{"formula": "SnRh2Ca6", "sg": "Immm, orthorhombic", "xc": "r2SCAN", "volume magnetization μ0M [T]": 0.060, "spin polarization at the Fermi level [%]": -49}
{"formula": "Ir3Co5", "sg": "Cmmm, orthorhombic", "xc": "r2SCAN", "volume magnetization μ0M [T]": 1.47, "spin polarization at the Fermi level [%]": -52}
{"formula": "MnCoY2O6", "sg": "P2_1/c, monoclinic", "xc": "r2SCAN+U", "volume magnetization μ0M [T]": 0.64}
{"formula": "Rb3LiPu2S6", "sg": "C2/m", "xc": "r2SCAN+rVV10", "volume magnetization μ0M [T]": 0.29}
{"formula": "Y7Ni2Se2", "sg": "Imm2", "xc": "r2SCAN", "volume magnetization μ0M [T]": 0.053, "spin polarization at the Fermi level [%]": 29}
{"formula": "PtNiFe2N", "sg": "P4/mmm, tetragonal", "xc": "r2SCAN", "volume magnetization μ0M [T]": 1.38, "spin polarization at the Fermi level [%]": -64}
{"formula": "Fe12LaB6", "sg": "R-3m, rhombohedral", "xc": "r2SCAN", "volume magnetization μ0M [T]": 1.48, "spin polarization at the Fermi level [%]": -33}
{"formula": "RhBa2N2", "sg": "I4/mmm, tetragonal", "xc": "r2SCAN", "volume magnetization μ0M [T]": 0.10, "spin polarization at the Fermi level [%]": 100}
{"formula": "YbSiF7", "sg": "P2_1, monoclinic", "xc": "r2SCAN", "volume magnetization μ0M [T]": 0.11}
{"formula": "C10H11Br3N4NiO", "sg": "P-1, triclinic", "xc": "r2SCAN+rVV10", "volume magnetization μ0M [T]": 0.065}
{"formula": "WTl3F7", "sg": "R3m, rhombohedral", "xc": "r2SCAN+U", "volume magnetization μ0M [T]": 0.11}
{"formula": "Cu2MnV3P6O24", "sg": "P1, triclinic", "xc": "r2SCAN+U", "volume magnetization μ0M [T]": 0.16, "spin polarization at the Fermi level [%]": 100}